Simulation summary

ScBaB2O6 (R-3), Ge_B, 1/8 substitution by r²SCAN -> ΔE_sub 1.93 eV
c-boron phosphide, Cu on the B site, 1 in 27 by r²SCAN -> ΔE_sub 3.27 eV
bixbyite La2O3, Eu_La (site 1 of 2), 1/16 substitution by r²SCAN (remark: doubtful: it includes the strain energy of another functional's geometry) -> ΔE_sub 1.38 eV
CuIrBa (C2/m), Ca_Ba, 1/12 substitution by r²SCAN+SOC (remark: doubtful: it includes the strain energy of another functional's geometry) -> ΔE_sub -0.12 eV
Nb2TiPtS8 (P3m1), Zr_Nb (site 2 of 2), 1/8 substitution by vdW-DF (remark: doubtful: it includes the strain energy of another functional's geometry) -> ΔE_sub -1.54 eV
CsHF (C2/m), Cl_F, 1/8 substitution by HSE -> ΔE_sub 1.46 eV
PtCu3 (Pm-3m), Sc substituting for Pt, 1 in 8 by r²SCAN+SOC (remark: doubtful: it includes the strain energy of another functional's geometry) -> ΔE_sub 0.02 eV
chalcopyrite MgSiAs2 (I-42d), Zn_Si, 1/10 substitution by MACE-MPA-0 (machine-learned potential) -> ΔE_sub 0.63 eV